Calculated properties

At the r2SCAN level, Hf2NbTe2 in I4/mmm shows a width of the hyperbolic range of photon energy of 0.00 eV, a chroma C* of 2, a lightness L* of 69, a redness a* of 0.00, a yellowness b* of -2 and a least plasma energy over polarisations of 2.17 eV.
According to r2SCAN, AlCa$_{2}$Si$_{3}$ in Fmmm has a width of the hyperbolic range of photon energy of 0.00 eV, a chroma C* of 24, a lightness L* of 61, a redness a* of 23, a yellowness b* of -8 and a least plasma energy over polarisations of 2.89 eV.
According to r2SCAN, BiAcSe in I4/mmm has a width of the hyperbolic range of photon energy of 1.72 eV, a chroma C* of 17, a lightness L* of 60, a redness a* of 17, a yellowness b* of 3 and a least plasma energy over polarisations of 0.23 eV.
According to r2SCAN, AlLi$_{2}$B$_{4}$ in R-3m has a width of the hyperbolic range of photon energy of 1.18 eV, a chroma C* of 12, a lightness L* of 70, a redness a* of 7, a yellowness b* of 11 and a least plasma energy over polarisations of 2.17 eV.